Computed values

Co₂NiAl [P4/mmm]; PET-OMat-S (machine-learned potential) (remark: doubtful: the cell and its end members may not have kept one structure); mixing energy relative to Ni₃Al and Co₃Al in the Pm3̄m structure: 8.461 meV/atom